First-principles data

According to vdW-DF, a free-standing 2D crystal of rhombohedral platinum diselenide (R$\bar{3}$m) (1L) has an electron affinity (EA) of 4.5 eV.

At the r2SCAN level, monoclinic Ag$_{2}$HgSiS$_{3}$Te(010) (Cm) (4.0-Å-thick slab) shows an electron affinity (EA) of 4.1 eV.

At the HSE06 level, rhombohedral Li$_{2}$SrAg$_{2}$P$_{2}$(10$\bar{1}$1) (R$\bar{3}$m) (11.0-Å-thick slab) shows an electron affinity (EA) of 2.8 eV.

According to HSE06, a (100)-oriented film of Rb$_{2}$AuCuTe$_{2}$ (thickness t ≈ 8 Å (ordered-cell indices), Tl substitution at the outermost Rb sites) has an electron affinity (EA) of 4.2 eV.

At the r2SCAN level, monoclinic Sr$_{2}$CaIn$_{2}$As$_{4}$(010) (C2/m) (8.5-Å-thick slab) shows an electron affinity (EA) of 3.6 eV.

According to HSE06+D3, a sheet of SiS (Cmc21) (4 layers) has an electron affinity (EA) of 4.5 eV.

According to HSE06, orthorhombic Ag$_{2}$HgGeS$_{2}$Te$_{2}$(110) (Fmm2) (12.0-Å-thick slab) has an electron affinity (EA) of 4.0 eV.

At the PBEsol level, the (010) surface of LaCoC2 (Cc) (5.4 Å film) shows an electron affinity (EA) of 2.8 eV.

At the PBEsol level, a (100)-oriented film of ordered Cs$_{0.6}$Rb$_{0.4}$I (slab thickness ca. 8 Å, Miller indices {211} in the underlying cubic lattice, Na substitution at the outermost Cs positions) shows an electron affinity (EA) of 2.1 eV.

At the TASK level, the (110) surface of Sr2OsH6 (Fm-3m) (10.7 Å film) shows an electron affinity (EA) of 0.4 eV.

According to HSE06, orthorhombic ordered Sc$_{0.75}$In$_{0.25}$N(100) (Pmmn) (8.0-Å-thick slab) has an electron affinity (EA) of 3.5 eV.

According to r2SCAN+D3(BJ), the (010) surface of SrYAuSe3 (P21/m) (8.2 Å film) has an electron affinity (EA) of 3.6 eV.

At the vdW-DF-cx level, monoclinic Pb$_{4}$SnS$_{3}$Se$_{2}$(010) (Cm) (6.3-Å-thick slab) shows an electron affinity (EA) of 3.8 eV.

At the EV93 level, a free-standing 2D crystal of tetragonal Sr$_{2}$ZnO$_{2}$I$_{2}$ (I4/mmm) (3-layer stack) shows an electron affinity (EA) of 2.9 eV.

According to PBEsol, monoclinic In$_{2}$ZrCl$_{6}$(001) (C2/m) (17.2-Å-thick slab) has an electron affinity (EA) of 4.2 eV.

At the MS0 level, a free-standing 2D crystal of ordered HfS$_{1.5}$Se$_{0.5}$ shows an electron affinity (EA) of 5.1 eV.

According to r2SCAN, orthorhombic ordered Sc$_{0.6}$In$_{0.2}$Ga$_{0.2}$N(010) (Imm2) (6.8-Å-thick slab) has an electron affinity (EA) of 2.9 eV.

At the TASK level, the (001) surface of Ti2GeO6 (P42/mnm) (17.6 Å film) shows an electron affinity (EA) of 3.8 eV.

At the WC level, the (001) surface of SrH4N2 (I41/amd) (13.6 Å film) shows an electron affinity (EA) of 1.9 eV.

According to SOGGA, orthorhombic PbClBr(110) (Pnma) (7.8-Å-thick slab) has an electron affinity (EA) of 3.4 eV.

According to optB86b-vdW, monoclinic CaTi$_{2}$WO$_{8}$(100) (C2/m) (7.0-Å-thick slab) has an electron affinity (EA) of 4.5 eV.

At the HSE06 level, the (11-20) surface of Ti3Pt2NiGe3 (P3m1) (4.1 Å film) shows an electron affinity (EA) of 3.8 eV.

According to LDA, tetragonal hafnium germanate(100) (P$\bar{4}$2$_{1}$m) (6.9-Å-thick slab) has an electron affinity (EA) of 4.6 eV.

According to r2SCAN+D3(BJ), a free-standing 2D crystal of orthorhombic gallium(III) sulfide (Cmc2$_{1}$) (2-layer stack) has an electron affinity (EA) of 4.6 eV.

According to HISS, monoclinic LiVF$_{6}$(010) (C2/m) (10.8-Å-thick slab) has an electron affinity (EA) of 6.7 eV.

According to PBEsol, orthorhombic Cd$_{2}$HgTe$_{3}$(100) (Imm2) (9.2-Å-thick slab) has an electron affinity (EA) of 4.0 eV.

At the LDA level, a free-standing 2D crystal of monoclinic Bi$_{3}$InSb$_{2}$Te$_{9}$ (Cm) (2-layer stack) (remark: doubtful) shows an electron affinity (EA) of 4.8 eV.

According to vdW-DF3-opt1, a free-standing 2D crystal of rhombohedral VSe$_{2}$H (R3m) (5-layer stack) (remark: doubtful) has an electron affinity (EA) of 4.7 eV.

At the GAM level, the (100) surface of Rb4KF5 (I4/mmm) (7.9 Å film) shows an electron affinity (EA) of 0.9 eV.

According to r2SCAN, rhombohedral silver indium selenide(11$\bar{2}$0) (R3m) (4.3-Å-thick slab) has an electron affinity (EA) of 3.9 eV.

At the HISS level, the (010) surface of Y2ScN3 (Immm) (7.1 Å film) shows an electron affinity (EA) of 2.3 eV.

According to HSE06, a (001) film of InI2 (about 11 Å thick, with Br for the outermost I) has an electron affinity (EA) of 3.8 eV.